Relaxed structures from a DFT study of interstitial H in amorphous In-W-Zn oxide (In:W:Zn = 3:1:2)

They can include metastable forms and reference structures, such as a clean host or a free molecule. Learned potentials proposed many of the starting structures, and made any amorphous part.

A periodic cell (HIn30O95W10Zn20, charge -1), relaxed in HSE06:
156
Lattice="12.8307 0 0 0 12.8307 0 0 0 12.8307" pbc="T T T"
O 11.049 2.756 0.021
O 12.25 0.286 0.175
O 2.319 5.227 0.166
In 10.806 11.275 0.202
O 0.855 2.77 0.261
O 4.502 2.808 0.399
In 8.977 3.31 0.427
O 6.99 11.113 0.35
O 9.237 9.524 0.494
In 7.046 6.351 0.607
O 3.432 8.702 0.733
O 11.573 8.547 0.94
W 12.234 1.81 1.133
In 4.153 4.826 1.074
O 1.144 10.917 1.19
In 2.749 1.767 1.34
W 0.822 4.737 1.258
O 7.781 1.835 1.449
O 6.721 8.545 1.361
O 8.955 6.942 1.484
In 0.846 8.851 1.544
Zn 5.845 1.938 1.643
In 8.706 12.773 1.925
O 6.217 4.819 1.996
W 10.215 7.994 2.081
O 10.453 11.633 2.127
O 0.951 1.051 2.233
O 2.395 3.716 2.176
O 12.501 3.684 2.291
O 9.467 3.886 2.404
O 0.872 6.123 2.353
O 11.152 1.518 2.49
Zn 4.079 8.157 2.474
O 4.259 1.146 2.606
O 4.071 6.21 2.713
O 7.412 11.575 3.006
In 0.662 11.928 3.006
O 11.094 6.863 3.137
O 2.137 8.425 3.142
Zn 6.806 9.774 3.054
O 9.517 9.106 3.233
O 12.54 9.863 3.249
Zn 10.944 4.689 3.281
O 4.923 9.42 3.596
O 6.205 2.216 3.667
In 8.301 2.702 3.67
W 6.018 5.288 3.787
Zn 10.811 10.752 3.85
O 9.044 0.72 3.934
Zn 1.692 3.043 3.876
In 2.287 6.536 4.047
O 6.375 6.994 4.054
Zn 3.976 10.927 4.311
O 2.128 11.201 4.3
O 7.493 4.583 4.401
O 12.086 12.375 4.505
W 4.774 1.347 4.556
In 11.108 1.432 4.711
O 4.773 4.517 4.772
In 1.064 9.447 4.784
O 5.097 12.454 4.754
O 2.987 1.72 4.863
O 0.197 2.408 4.935
In 8.049 11.857 4.944
O 1.986 4.707 4.954
O 7.168 9.684 5.046
O 11.476 5.142 5.078
Zn 11.617 7.059 5.185
O 9.542 2.836 5.408
O 0.751 7.456 5.444
In 5.507 8.352 5.449
O 9.811 10.821 5.543
O 3.757 7.128 5.642
O 5.396 1.902 6.119
Zn 1.464 1.51 6.199
In 0.323 4.378 6.224
In 8.723 8.992 6.195
O 10.517 8.086 6.329
O 4.363 10.014 6.286
In 3.566 5.234 6.484
O 0.17 10.071 6.505
Zn 10.236 4.388 6.563
In 12.091 11.903 6.599
O 10.897 0.8 6.803
O 8.02 12.732 6.792
H 11.684 3.473 6.86
O 6.983 7.576 6.868
O 8.591 5.302 7.044
In 8.875 1.744 7.125
Zn 1.337 7.475 7.381
O 0.768 0.245 7.466
O 5.844 5.133 7.485
O 1.664 5.583 7.54
Zn 11.571 9.2 7.499
O 0.966 2.852 7.591
O 3.608 3.561 7.616
In 5.515 3.05 7.933
O 11.313 5.727 7.942
W 7.34 6.097 7.986
O 8.104 9.89 7.979
W 3.799 10.085 7.982
O 2.514 8.889 8.126
In 9.099 11.627 8.215
O 10.087 2.96 8.308
O 3.301 11.728 8.319
In 11.997 2.005 8.394
O 7.332 2.356 8.378
O 11.097 10.955 8.353
O 12.588 7.965 8.677
Zn 2.051 0.242 8.907
O 8.554 7.312 9.001
O 5.159 9.727 9.041
In 2.067 3.82 9.065
O 5.987 6.981 9.349
W 11.757 6.505 9.435
In 7.086 8.812 9.444
O 7.659 5.022 9.609
Zn 9.146 3.749 9.702
O 2.767 1.853 9.847
O 8.533 12.812 9.773
O 11.339 0.716 9.877
Zn 12.013 11.754 9.93
O 0.392 5.793 10.137
O 0.21 3.04 10.183
O 5.384 3.313 10.175
Zn 7.068 2.146 10.304
O 3.113 5.128 10.294
O 10.578 5.092 10.406
In 5.186 5.422 10.441
O 0.948 12.513 10.423
O 10.838 7.599 10.668
O 3.426 7.83 10.766
Zn 9.847 0.994 10.94
In 8.923 6.364 10.882
O 7.781 10.115 10.941
Zn 1.139 1.631 11.121
O 6.011 0.771 11.252
In 4.256 1.839 11.298
O 8.737 2.558 11.254
Zn 11.888 3.961 11.398
In 1.945 6.469 11.383
O 3.039 10.636 11.433
In 7.453 12.182 11.391
O 12.004 10.582 11.568
O 7.662 7.74 11.843
Zn 12.073 8.638 11.757
W 3.831 9.125 11.901
O 5.56 9.327 11.864
In 1.428 11.772 12.231
O 1.023 8.11 12.347
O 2.645 0.732 12.39
O 8.331 5.089 12.456
O 5.245 5.923 12.478
O 9.255 12.637 12.563
O 12.517 5.231 12.82
W 7.535 9.442 12.776

A periodic cell (HIn30O95W10Zn20, charge -1), relaxed in r2SCAN:
156
Lattice="12.8307 0 0 0 12.8307 0 0 0 12.8307" pbc="T T T"
O 0.94 2.51 0.037
O 12.286 0.116 0.078
In 10.845 11.201 0.229
O 7.081 11.165 0.335
O 4.537 2.789 0.473
In 9.084 3.303 0.467
In 7.057 6.355 0.633
O 9.246 9.485 0.641
O 3.426 8.712 0.708
O 11.544 8.415 0.935
W 12.266 1.672 1.03
W 0.835 4.696 0.997
In 4.157 4.801 1.07
O 1.018 10.764 1.149
O 6.673 8.572 1.372
In 2.766 1.747 1.451
O 7.836 1.876 1.49
In 0.812 8.665 1.508
Zn 5.887 2.034 1.733
O 8.898 6.943 1.658
In 8.738 12.759 1.898
O 12.547 3.526 1.963
O 6.249 4.808 2.014
O 0.868 6.188 1.957
O 2.299 3.726 2.149
O 0.937 0.901 2.152
W 10.206 7.986 2.176
O 10.484 11.579 2.17
O 11.153 1.399 2.382
O 9.67 3.859 2.469
Zn 4.043 8.159 2.457
O 4.014 6.207 2.653
O 4.301 1.209 2.761
Zn 6.733 9.801 3.017
O 7.385 11.582 2.961
In 0.58 11.8 2.977
O 11.101 6.845 3.24
O 2.091 8.311 3.162
O 12.467 9.736 3.291
Zn 11.162 4.653 3.393
O 9.524 9.097 3.371
O 4.84 9.481 3.549
O 6.232 2.417 3.69
In 8.353 2.74 3.67
Zn 1.044 3.461 3.755
H 0.04 4.914 3.794
W 6.146 5.284 3.817
O 9.029 0.695 3.934
Zn 10.745 10.72 3.943
In 2.312 6.406 3.999
O 6.353 7.037 3.965
Zn 3.972 11.037 4.339
O 2.104 11.135 4.265
O 7.684 4.715 4.437
O 12.055 12.243 4.557
In 11.031 1.296 4.682
W 4.841 1.385 4.658
O 0.074 2.245 4.848
In 1.063 9.338 4.77
O 5.235 12.464 4.82
O 4.906 4.633 4.897
In 7.869 11.899 4.939
O 7.069 9.709 5.022
O 2.098 4.672 5.082
O 3.142 1.632 5.155
Zn 11.467 7.089 5.207
O 9.543 2.789 5.444
O 11.261 5.133 5.364
In 5.404 8.377 5.373
O 0.644 7.311 5.525
O 3.691 7.172 5.638
O 9.665 10.874 5.618
In 8.653 9.017 6.148
Zn 1.476 1.864 6.173
O 5.666 1.984 6.154
In 0.337 4.955 6.287
O 4.335 10.07 6.276
O 10.461 8.127 6.399
Zn 10.06 4.38 6.631
In 3.644 5.266 6.597
O 0.298 10.03 6.55
In 12.341 11.956 6.651
O 6.908 7.531 6.763
O 7.889 12.759 6.805
O 10.853 0.693 6.866
In 8.801 1.733 7.136
O 8.412 5.184 7.218
O 0.648 3.22 7.401
Zn 1.402 7.65 7.432
O 0.799 0.541 7.529
Zn 11.578 9.246 7.497
O 3.51 3.416 7.579
O 5.654 5.162 7.745
O 1.81 5.774 7.654
O 11.517 5.564 7.883
In 5.474 3.008 8.011
W 7.222 6.217 8.035
O 8.16 9.896 7.989
W 3.834 10.203 7.995
In 9.243 11.646 8.005
O 10.151 3.046 8.164
O 2.555 8.999 8.234
In 11.987 1.985 8.338
O 11.251 11.008 8.33
O 3.31 11.863 8.262
O 7.413 2.5 8.501
O 12.54 7.953 8.643
Zn 2.072 0.288 8.98
In 2.006 3.83 9.037
O 8.526 7.285 8.966
O 5.23 9.898 9.037
W 11.776 6.45 9.402
O 5.976 7.138 9.365
Zn 8.954 3.734 9.524
In 7.128 8.914 9.502
O 8.755 12.788 9.684
O 7.484 5.08 9.792
O 11.533 0.815 10.03
O 2.637 1.881 9.989
O 0.157 3.113 10.014
Zn 12.013 11.755 10.017
O 3.192 5.179 10.144
O 0.414 5.801 10.122
O 5.313 3.216 10.224
O 10.498 5.046 10.234
In 5.274 5.391 10.414
Zn 7.026 2.215 10.455
O 1.004 12.459 10.488
O 10.816 7.508 10.657
O 3.533 7.849 10.729
In 8.923 6.327 10.909
Zn 9.92 1.038 10.958
Zn 0.827 1.593 11.022
O 7.932 10.123 10.986
O 6.047 0.709 11.207
O 8.765 2.596 11.224
Zn 11.711 3.846 11.232
In 2.042 6.481 11.278
In 7.583 12.2 11.294
In 4.218 1.73 11.389
O 3.064 10.62 11.356
O 11.826 10.454 11.472
Zn 12.053 8.563 11.726
O 5.632 9.39 11.834
O 7.704 7.745 11.879
W 3.894 9.145 11.88
O 1.014 8.031 12.267
In 1.58 11.816 12.336
O 5.265 5.913 12.471
O 3.006 0.485 12.649
O 8.44 5.109 12.562
O 12.475 5.081 12.572
O 9.319 12.65 12.56
O 11.061 2.594 12.693
O 2.37 5.037 12.775
W 7.568 9.467 12.823

A periodic cell (HIn30O95W10Zn20, charge -1), relaxed in HSE06:
156
Lattice="12.8307 0 0 0 12.8307 0 0 0 12.8307" pbc="T T T"
O 12.268 0.137 0.09
O 0.941 2.534 0.055
In 10.808 11.229 0.212
O 7.054 11.112 0.354
O 4.541 2.803 0.473
In 9.087 3.295 0.463
In 7.073 6.318 0.614
O 9.243 9.465 0.6
O 3.425 8.712 0.713
W 12.27 1.683 1.032
W 0.845 4.692 1.005
O 11.546 8.405 0.952
In 4.159 4.813 1.07
O 1.062 10.794 1.15
O 6.689 8.555 1.378
In 2.777 1.761 1.453
O 7.839 1.876 1.483
In 0.809 8.706 1.504
O 8.904 6.926 1.633
Zn 5.886 2.036 1.742
In 8.718 12.768 1.91
O 12.559 3.53 1.968
O 6.239 4.824 2.018
O 0.866 6.165 1.962
O 0.953 0.905 2.131
O 2.309 3.728 2.138
O 10.443 11.587 2.14
W 10.2 7.965 2.161
O 11.183 1.406 2.384
O 9.662 3.844 2.467
Zn 4.033 8.162 2.47
O 4.017 6.205 2.665
O 4.295 1.223 2.76
Zn 6.739 9.813 3.035
O 7.382 11.603 2.991
In 0.618 11.821 2.98
O 2.069 8.311 3.155
O 11.073 6.849 3.254
O 9.52 9.094 3.313
O 12.489 9.772 3.261
Zn 11.157 4.659 3.392
O 4.851 9.468 3.568
O 6.245 2.374 3.703
In 8.35 2.741 3.668
Zn 1.06 3.474 3.747
H 0.048 4.942 3.796
W 6.131 5.297 3.814
O 9.052 0.709 3.928
Zn 10.769 10.73 3.897
In 2.315 6.431 4.011
O 6.355 7.033 3.992
Zn 3.972 11.018 4.348
O 2.105 11.118 4.265
O 7.657 4.709 4.415
O 12.074 12.269 4.533
In 11.048 1.315 4.668
W 4.83 1.383 4.66
O 0.076 2.272 4.843
In 1.035 9.354 4.766
O 5.19 12.475 4.823
O 4.907 4.625 4.882
In 7.949 11.892 4.942
O 7.088 9.7 5.036
O 3.135 1.643 5.14
O 2.098 4.698 5.074
Zn 11.474 7.079 5.229
O 9.535 2.798 5.431
O 11.292 5.125 5.38
In 5.424 8.378 5.39
O 0.654 7.351 5.523
O 3.717 7.163 5.633
O 9.701 10.846 5.566
Zn 1.45 1.821 6.163
O 5.634 1.966 6.159
In 8.666 9.033 6.163
In 0.35 4.914 6.285
O 4.353 10.062 6.299
O 10.449 8.122 6.406
O 0.247 10.061 6.524
Zn 10.059 4.383 6.625
In 3.646 5.266 6.578
In 12.28 11.964 6.638
O 10.884 0.744 6.82
O 6.896 7.545 6.805
O 7.964 12.744 6.805
In 8.843 1.732 7.116
O 8.425 5.233 7.203
O 0.665 3.201 7.413
Zn 1.388 7.632 7.435
O 0.783 0.511 7.526
Zn 11.566 9.252 7.501
O 3.541 3.452 7.587
O 1.807 5.758 7.635
O 5.682 5.163 7.722
O 11.531 5.57 7.897
In 5.499 3.023 7.992
W 7.226 6.214 8.043
O 8.139 9.892 7.995
W 3.831 10.193 8.001
In 9.185 11.635 8.116
O 10.166 3.049 8.152
O 2.545 9.008 8.212
In 11.997 1.979 8.348
O 11.197 11.021 8.325
O 3.315 11.843 8.281
O 7.43 2.489 8.459
O 12.53 7.952 8.651
Zn 2.06 0.278 8.977
In 2.027 3.83 9.023
O 8.51 7.295 8.988
O 5.207 9.872 9.05
W 11.785 6.445 9.406
O 5.97 7.11 9.38
Zn 8.97 3.725 9.523
In 7.106 8.894 9.496
O 8.635 12.778 9.736
O 7.505 5.077 9.768
O 11.42 0.772 9.942
O 2.687 1.883 9.967
O 0.179 3.074 10.021
Zn 12.007 11.765 10.022
O 0.422 5.81 10.122
O 5.341 3.215 10.199
O 10.519 5.05 10.237
O 3.185 5.173 10.159
Zn 7.048 2.152 10.398
In 5.268 5.374 10.412
O 0.986 12.507 10.516
O 10.824 7.495 10.653
O 3.491 7.863 10.746
In 8.93 6.318 10.898
Zn 9.87 1.014 10.956
O 7.875 10.102 10.987
Zn 0.969 1.644 11.068
O 6.033 0.707 11.221
O 8.761 2.598 11.217
Zn 11.738 3.839 11.233
In 2.032 6.476 11.295
In 4.247 1.761 11.386
O 3.077 10.635 11.392
In 7.52 12.163 11.354
O 11.799 10.466 11.483
Zn 12.043 8.573 11.737
O 7.704 7.721 11.884
W 3.879 9.144 11.893
O 5.611 9.348 11.858
O 1.007 8.034 12.284
In 1.596 11.839 12.34
O 8.462 5.096 12.547
O 5.286 5.878 12.463
O 2.978 0.545 12.618
O 12.503 5.077 12.575
O 9.273 12.643 12.57
O 11.066 2.603 12.711
O 2.38 5.058 12.791
W 7.561 9.426 12.824

A periodic cell (HIn30O95W10Zn20, charge -1), relaxed in r2SCAN:
156
Lattice="12.8307 0 0 0 12.8307 0 0 0 12.8307" pbc="T T T"
O 11.106 2.869 0.04
O 12.688 5.337 0.055
In 10.929 11.45 0.126
O 9.385 9.66 0.21
O 7.112 11.2 0.198
O 0.977 2.905 0.429
In 8.923 3.245 0.37
O 4.479 2.841 0.525
O 2.373 5.539 0.489
In 7.021 6.449 0.595
O 3.37 8.794 0.742
O 0.98 10.971 1.111
W 12.256 1.919 1.199
In 4.222 4.861 1.175
O 11.61 8.25 1.156
O 6.914 8.581 1.275
O 7.686 1.735 1.418
In 2.768 1.759 1.439
W 0.913 4.742 1.415
O 9.034 6.802 1.44
In 0.868 8.912 1.519
Zn 5.774 1.745 1.571
In 8.555 12.605 1.71
O 6.265 4.88 2.02
O 10.439 11.63 2.062
O 0.926 1.054 2.22
O 12.446 3.659 2.334
O 2.517 3.764 2.31
O 9.333 3.758 2.327
W 10.319 7.621 2.287
O 11.124 1.461 2.45
Zn 4.062 8.161 2.443
O 4.287 0.969 2.649
O 0.825 5.97 2.702
O 4.147 6.256 2.839
O 7.386 11.374 2.88
Zn 6.857 9.56 2.983
In 0.635 11.982 3.015
O 2.125 8.416 3.098
Zn 10.849 4.349 3.288
O 9.616 8.877 3.311
O 12.572 10.004 3.33
O 10.983 6.386 3.405
In 8.157 2.597 3.586
O 4.96 9.397 3.554
O 8.889 0.579 3.747
O 6.075 2.382 3.663
Zn 10.732 10.65 3.725
W 6.137 5.335 3.825
Zn 2.357 3.279 4.134
O 6.535 7.048 4.06
O 2.262 11.28 4.14
In 2.385 6.594 4.181
Zn 4.121 11.013 4.182
O 7.661 4.621 4.33
W 4.933 1.313 4.647
H 0.349 1.732 4.598
O 12.284 12.805 4.591
O 5.405 12.397 4.745
In 1.25 9.535 4.76
In 7.824 11.785 4.847
In 10.56 1.233 4.865
O 4.923 4.617 4.915
O 3.186 1.7 4.958
O 0.736 2.53 5.002
O 10.921 3.4 5.002
O 7.229 9.572 5.022
O 2.104 4.828 5.225
O 9.779 10.904 5.383
Zn 11.889 6.818 5.492
In 5.529 8.35 5.467
O 0.953 7.621 5.567
O 8.633 2.321 5.655
O 3.818 7.193 5.719
In 12.738 4.481 5.777
In 8.932 8.97 6.004
O 10.803 8.207 6.134
O 4.321 10.056 6.176
O 5.468 1.84 6.262
Zn 9.556 3.921 6.335
O 0.529 10.297 6.52
In 12.523 12.144 6.592
Zn 1.812 2.134 6.662
In 3.715 5.276 6.66
O 7.826 12.448 6.772
O 10.836 0.58 6.902
O 8.278 5.192 6.917
O 6.751 7.469 7.043
Zn 11.868 9.303 7.308
Zn 1.59 7.54 7.434
In 8.162 1.505 7.503
O 3.114 3.343 7.504
O 0.303 3.452 7.554
O 0.856 0.732 7.652
O 5.554 4.895 7.789
O 8.518 9.734 7.89
W 3.888 10.174 7.917
In 9.414 11.595 7.854
O 10.958 5.767 8.008
O 2.299 5.921 8.045
O 9.886 2.83 8.082
W 7.124 5.913 8.071
O 11.394 10.976 8.226
O 3.342 11.817 8.198
In 11.844 1.974 8.301
O 2.609 9.013 8.254
In 4.892 2.695 8.355
O 12.624 7.917 8.521
O 6.756 2.069 8.784
O 5.337 9.812 8.891
Zn 2.208 0.306 9.041
O 8.482 7.127 8.966
In 1.674 4.161 9.054
In 7.201 8.784 9.222
W 11.648 6.608 9.356
O 8.678 12.826 9.44
O 7.74 4.78 9.527
O 5.996 6.881 9.52
O 3.46 1.615 9.567
Zn 9.435 3.771 9.627
O 11.451 0.682 9.937
Zn 12.114 11.596 9.885
O 0.266 5.763 10.058
O 0.185 2.992 10.231
O 1.025 12.435 10.408
O 5.237 3.55 10.476
O 10.582 5.084 10.522
Zn 6.998 2.726 10.596
In 4.781 5.61 10.575
O 10.757 7.658 10.612
O 2.805 4.87 10.674
Zn 9.802 0.973 10.794
O 3.39 7.601 10.847
O 7.716 10.177 10.757
In 8.811 6.237 10.853
Zn 0.173 1.289 11.052
In 7.453 12.292 11.101
O 8.853 2.607 11.169
O 3.07 10.504 11.284
In 4.282 1.839 11.437
O 6.213 1.01 11.546
Zn 11.974 4.085 11.483
In 1.697 6.415 11.537
O 11.968 10.525 11.507
O 7.762 7.771 11.783
Zn 11.917 8.624 11.832
W 3.843 9.009 11.873
O 5.564 9.248 11.851
In 1.687 11.809 12.241
O 0.911 8.176 12.333
O 8.118 5.006 12.42
O 9.296 12.688 12.392
O 2.889 0.632 12.524
O 5.142 6.13 12.602
W 7.673 9.517 12.614
O 12.357 0.468 12.812

A periodic cell (HIn30O95W10Zn20, charge -1), relaxed in HSE06:
156
Lattice="12.8307 0 0 0 12.8307 0 0 0 12.8307" pbc="T T T"
O 11.104 2.866 0.05
O 12.674 5.335 0.087
In 10.897 11.477 0.099
O 9.385 9.646 0.167
O 7.123 11.169 0.199
O 0.971 2.902 0.423
In 8.922 3.242 0.372
O 4.486 2.84 0.521
O 2.365 5.501 0.463
In 7.029 6.434 0.598
O 3.38 8.806 0.746
O 1.035 10.989 1.114
W 12.259 1.917 1.19
In 4.213 4.858 1.176
O 11.617 8.244 1.179
O 6.942 8.576 1.277
O 7.681 1.726 1.406
In 2.777 1.766 1.434
W 0.912 4.725 1.408
O 9.046 6.801 1.438
In 0.868 8.945 1.507
Zn 5.768 1.768 1.601
In 8.529 12.613 1.71
O 6.247 4.889 2.028
O 10.385 11.627 2.019
O 0.938 1.047 2.186
O 12.457 3.64 2.328
O 2.519 3.748 2.296
O 9.328 3.726 2.33
W 10.331 7.595 2.286
O 11.149 1.447 2.438
Zn 4.036 8.157 2.46
O 4.271 0.989 2.665
O 0.853 5.93 2.698
O 4.133 6.248 2.84
O 7.365 11.402 2.894
Zn 6.84 9.581 2.979
In 0.675 12.005 3.024
O 2.088 8.404 3.089
Zn 10.851 4.321 3.282
O 9.645 8.846 3.309
O 12.58 10.052 3.301
O 10.989 6.362 3.389
In 8.155 2.593 3.596
O 4.956 9.383 3.566
O 8.908 0.59 3.749
O 6.089 2.348 3.673
Zn 10.728 10.652 3.668
W 6.117 5.331 3.826
Zn 2.35 3.283 4.127
O 6.521 7.03 4.074
O 2.261 11.255 4.148
In 2.379 6.596 4.192
Zn 4.121 10.997 4.199
O 7.632 4.615 4.322
O 12.321 0.015 4.591
H 0.348 1.732 4.639
W 4.922 1.309 4.654
In 1.212 9.536 4.742
In 7.855 11.79 4.841
O 5.375 12.404 4.756
In 10.572 1.239 4.862
O 4.914 4.604 4.907
O 3.187 1.707 4.964
O 0.742 2.538 5.015
O 10.919 3.389 5.005
O 7.242 9.559 5.019
O 2.107 4.829 5.222
O 9.788 10.912 5.332
Zn 11.886 6.817 5.522
In 5.54 8.337 5.466
O 0.956 7.638 5.561
O 8.63 2.33 5.651
O 3.831 7.175 5.707
In 12.742 4.472 5.785
In 8.963 9.008 5.972
O 10.805 8.222 6.14
O 4.359 10.038 6.197
O 5.453 1.83 6.258
Zn 9.545 3.925 6.343
O 0.498 10.313 6.492
In 12.528 12.162 6.581
Zn 1.812 2.142 6.676
In 3.703 5.268 6.659
O 7.872 12.455 6.757
O 10.856 0.595 6.884
O 8.25 5.198 6.935
O 6.708 7.463 7.075
Zn 11.864 9.32 7.324
Zn 1.583 7.554 7.434
In 8.156 1.514 7.478
O 3.108 3.346 7.542
O 0.29 3.446 7.564
O 0.862 0.725 7.657
O 5.542 4.9 7.782
O 8.524 9.739 7.862
W 3.91 10.162 7.923
In 9.405 11.595 7.888
O 10.963 5.794 8.03
O 2.257 5.911 8
O 9.88 2.82 8.088
W 7.097 5.914 8.079
O 2.628 9.016 8.248
O 11.385 11.004 8.228
O 3.357 11.792 8.191
In 11.836 1.972 8.287
In 4.882 2.684 8.37
O 12.616 7.93 8.54
O 6.762 2.098 8.744
O 5.346 9.807 8.904
Zn 2.221 0.286 9.041
O 8.457 7.132 8.974
In 1.651 4.193 9.052
In 7.209 8.787 9.192
W 11.65 6.622 9.374
O 7.731 4.794 9.53
O 5.987 6.855 9.537
O 8.663 12.807 9.45
O 3.513 1.554 9.571
Zn 9.424 3.784 9.623
O 11.449 0.705 9.929
Zn 12.119 11.615 9.892
O 0.263 5.795 10.089
O 0.195 3.019 10.239
O 1.032 12.449 10.43
O 5.234 3.525 10.479
O 10.575 5.104 10.519
Zn 6.999 2.679 10.578
O 2.814 4.925 10.63
In 4.801 5.579 10.594
O 10.756 7.668 10.605
Zn 9.786 0.975 10.78
In 8.791 6.231 10.846
O 7.704 10.15 10.75
O 3.394 7.639 10.876
Zn 0.169 1.308 11.044
In 7.457 12.252 11.105
O 8.853 2.615 11.171
O 3.095 10.527 11.309
In 4.308 1.808 11.441
O 6.218 0.968 11.5
Zn 11.968 4.102 11.489
In 1.718 6.439 11.543
O 11.943 10.54 11.511
O 7.758 7.751 11.797
Zn 11.91 8.64 11.837
W 3.857 9.033 11.891
O 5.571 9.249 11.879
In 1.715 11.832 12.249
O 0.9 8.174 12.346
O 8.138 5.007 12.434
O 9.27 12.689 12.375
O 2.916 0.638 12.536
O 5.156 6.098 12.608
W 7.68 9.494 12.608
O 12.341 0.477 12.807

A periodic cell (In30O95W10Zn20), relaxed in r2SCAN:
155
Lattice="12.8307 0 0 0 12.8307 0 0 0 12.8307" pbc="T T T"
O 12.409 0.423 0.081
O 11.112 2.827 0.055
In 10.94 11.3 0.227
O 2.412 5.314 0.254
O 7.147 11.192 0.276
O 0.946 2.829 0.382
In 8.995 3.31 0.422
O 4.562 2.799 0.49
In 7.08 6.394 0.634
O 9.317 9.523 0.553
O 3.413 8.772 0.749
O 11.621 8.479 0.935
In 4.238 4.809 1.135
O 1.067 10.925 1.141
W 12.289 1.905 1.194
W 0.915 4.763 1.313
In 2.795 1.788 1.374
O 6.768 8.589 1.37
O 7.808 1.825 1.485
O 8.978 6.935 1.534
In 0.881 8.832 1.528
Zn 5.878 1.885 1.719
In 8.703 12.701 1.844
O 6.302 4.789 2.022
W 10.25 7.998 2.105
O 10.539 11.661 2.15
O 0.996 1.102 2.333
O 12.501 3.733 2.338
O 2.427 3.754 2.261
O 9.496 3.876 2.395
O 0.878 6.152 2.427
Zn 4.131 8.156 2.437
O 11.219 1.514 2.545
O 4.281 1.15 2.683
O 4.166 6.225 2.743
Zn 6.818 9.719 3.049
O 7.383 11.538 2.951
In 0.687 11.928 3
O 2.193 8.4 3.126
O 11.111 6.81 3.165
Zn 10.949 4.689 3.273
O 9.586 9.12 3.287
O 12.551 9.845 3.26
In 8.356 2.634 3.639
O 4.936 9.396 3.604
O 6.261 2.149 3.794
W 6.122 5.262 3.818
O 9.092 0.65 3.894
Zn 1.615 2.906 3.893
Zn 10.824 10.777 3.919
In 2.39 6.484 4.034
O 6.492 6.976 4.088
Zn 4.02 10.918 4.339
O 2.171 11.196 4.268
O 7.605 4.534 4.402
W 4.779 1.336 4.639
O 12.164 12.335 4.573
In 1.147 9.392 4.726
In 11.081 1.339 4.79
O 4.864 4.501 4.818
O 5.132 12.429 4.842
O 2.966 1.727 4.899
O 2.039 4.641 4.929
In 7.953 11.858 4.899
O 7.15 9.652 5.049
O 0.13 2.496 5.103
Zn 11.594 7.074 5.115
O 11.335 5.09 5.167
O 0.724 7.365 5.392
O 9.524 2.762 5.464
In 5.496 8.292 5.453
O 9.739 10.848 5.581
O 3.75 7.066 5.662
In 0.301 4.599 6.086
In 8.713 8.95 6.189
O 5.264 1.91 6.258
O 10.564 8.114 6.285
O 4.298 9.919 6.267
Zn 1.722 2.009 6.511
Zn 10.036 4.42 6.536
In 3.618 5.127 6.515
O 0.443 10.034 6.541
In 12.571 11.978 6.636
O 7.928 12.791 6.717
O 10.926 0.571 6.873
O 8.319 5.175 6.973
O 6.889 7.535 6.972
In 8.489 1.87 7.149
Zn 1.384 7.522 7.287
Zn 11.651 9.264 7.365
O 3.136 3.315 7.513
O 1.695 5.641 7.493
O 0.912 0.594 7.617
O 0.372 3.262 7.649
O 5.54 5.036 7.712
In 9.391 11.725 7.845
O 11.237 5.604 7.866
W 3.812 9.937 8
O 8.33 9.94 7.97
O 10.051 2.968 8.11
W 7.139 5.956 8.055
O 2.651 8.621 8.246
In 11.871 1.85 8.301
In 4.986 2.64 8.29
O 11.376 10.99 8.26
O 3.066 11.489 8.273
O 7.023 2.334 8.481
O 12.566 7.911 8.512
O 8.557 7.207 8.942
Zn 2.262 0.243 9.023
In 1.73 4.06 9.044
O 5.258 9.741 9.021
W 11.708 6.51 9.315
In 7.221 8.828 9.332
O 3.627 1.454 9.49
O 6.046 6.96 9.478
O 7.722 4.906 9.572
O 8.805 12.763 9.586
Zn 9.329 3.748 9.66
Zn 12.094 11.63 9.926
O 11.521 0.739 10.035
O 0.355 5.788 10.036
O 0.343 3.021 10.342
O 2.98 5.085 10.315
Zn 7.08 2.479 10.427
O 5.325 3.432 10.39
O 10.614 5.063 10.403
O 1.048 12.442 10.427
In 5.016 5.52 10.534
O 10.844 7.589 10.588
In 8.895 6.328 10.847
Zn 9.865 0.964 10.914
O 3.544 7.655 10.853
O 7.84 10.102 10.909
Zn 0.295 1.305 11.104
O 8.869 2.598 11.209
In 7.587 12.193 11.175
O 3.092 10.526 11.291
O 6.281 0.902 11.371
In 4.373 1.731 11.405
Zn 11.957 4.044 11.437
In 1.861 6.455 11.426
O 11.976 10.527 11.522
Zn 12.041 8.601 11.747
O 7.76 7.757 11.874
W 3.899 9.057 11.896
O 5.62 9.326 11.909
O 1.024 8.14 12.299
In 1.688 11.781 12.251
O 8.311 5.078 12.447
O 2.902 0.628 12.492
O 9.372 12.645 12.512
O 5.245 6.014 12.565
O 12.658 5.283 12.802
W 7.619 9.481 12.769
